Simulation summary

* Ba2TiSnO6 (Fm-3m): MACE-MPA-0 (machine-learned potential) ΔH_mix relative to BaTiO3 (Pm-3m) and BaSnO3 (Pm-3m) -1.998 meV/atom